First-principles data

Within r2SCAN, CrPt₁₄Zr [P4/mmm] is found to have a states at Fermi level with spin-orbit coupling of 1.09 per eV per atom and a cohesive energy with spin-orbit coupling of 5.42 eV/atom.
Mo₄Nb₅Ru [P4/mmm] was studied in r2SCAN, where its width of hyperbolic range equals 0.00 eV and its mean interband ε2 from 800 to 2500 nm equals 53.